DFT results

- amorphous InGaZnO4 of low density (5.24 g/cm³), O atom (bonded to 2 Ga and 1 Zn; 3.53 Å from the defect) at interstitial H (charge +1; as a hydroxyl; nearest metals Zn at 2.7 Å, Zn at 2.7 Å, Zn at 2.7 Å, Zn at 3.5 Å and In at 3.8 Å): r²SCAN (remark: not checked against measurements; a learned potential made the glass; without the cell's charged background, about 0.2 eV higher per unit of positive charge; with the core hole its sign may differ) O 1s binding energy shift in the initial-state approximation, relative to the O mean in the pristine film 0.56 eV, O 1s binding energy shift in the initial-state approximation, relative to the same atom without the defect 0.22 eV